According to DFT-PBE, ordered Sn0.2Si0.8C (space group P3m1) (-3.6% (0001) biaxial strain) has a strain perpendicular to the (0001) plane of 0.897 %.
According to PBE+D3(BJ), TaWS4 (space group P-6m2) (-2% (0001) biaxial strain) has a strain perpendicular to the (0001) plane of 0.487 %.
At the PBE+D3(BJ) level, NbWSSe3 (space group P3m1) (+3% (0001) biaxial strain) shows a strain perpendicular to the (0001) plane of -0.996 %.
According to rev-vdW-DF2, SnZnS2 (space group R3m) (+2.4% biaxial strain in the (0001) plane) (remark: doubtful) has a strain perpendicular to the (0001) plane of -1.473 %.
At the DFT-PBEsol level, AgIn (space group P-6m2) (+3% (0001) biaxial strain) shows a strain perpendicular to the (0001) plane of -2.496 %.
At the DFT-PBEsol level, GST124 (space group R-3m) (+0.5% (0001) biaxial strain) shows a strain perpendicular to the (0001) plane of -0.528 %.
According to PBE+D3(BJ), Mo4SSe7 (space group P3m1) (-1.6% biaxial strain in the (0001) plane) has a strain perpendicular to the (0001) plane of 0.663 %.
At the DFT-PBE level, Li16Ta2N8O (space group R-3) (-0.75% (0001) biaxial strain) shows a strain perpendicular to the (0001) plane of 0.666 %.
At the DFT-PBEsol level, In6WO12 (space group R-3) (-1.5% biaxial strain in the (0001) plane) shows a strain perpendicular to the (0001) plane of 1.403 %.
At the DFT (r2SCAN) level, Ga2NAs (space group P3m1) (-1.2% (0001) biaxial strain) shows a strain perpendicular to the (0001) plane of 0.633 %.
According to DFT (r2SCAN), Zn3SeTe2 (space group P3m1) (-1% (0001) biaxial strain) has a strain perpendicular to the (0001) plane of 0.516 %.
According to PBE+D3(BJ), ordered GaSe0.25S0.75 (space group P3m1) (+3.6% (0001) biaxial strain) has a strain perpendicular to the (0001) plane of -2.110 %.